With scalar-relativistic r²SCAN, we obtain for a single gas-phase pair of neutral B and Tc atoms (unrestricted formalism, lowest electronic state obtained) (remark: spin-contaminated, so the true ground state's may differ) a Nα − Nβ at R = 1.4 Å of 2 and a Nα − Nβ at R = 1.5 Å of 2. Calculations on cyclo-C(CH3)CH2CH2CH2CH adsorbed on Ir(211) with detailed balance with unit sticking on rev-vdW-DF2 (remark: this method missed its lab check on binding energies) yield a log10(kd/s⁻¹) for desorption at 200 °C of -5.6, a log10(kd/s⁻¹) for desorption at 300 °C of -1.5 and a log10(kd/s⁻¹) for desorption at 400 °C of 1.3. Calculations on F on O's site in amorphous In-Ga oxide (In:Ga = 1:5) (at an O site originally bonded to Ga at 1.85 Å, Ga at 1.85 Å, Ga at 1.89 Å, Fermi level at the conduction band minimum, against ½F2 and ½O2) with DD-PBE0 (remark: a learned potential made the glass; not checked against measurements; one site in one model) yield an energy of formation for charge state +1 of 0.64 eV. Calculations on an As interstitial in ZnInGaO4 (R3m, No. 160) with r2SCAN (remark: the guest may have taken a host atom's site) yield a nearest-neighbor As-O distance (charge state +5) of 1.70 Å.